Task: estimate the r²SCAN result for the point defect K_Mg in B1 MgO (defect charge of -1).
Answer: distance from K to O (the 6 nearest O) 2.32 Å and stretching force constant between K and O (the 6 nearest O) 6.0 eV/Å²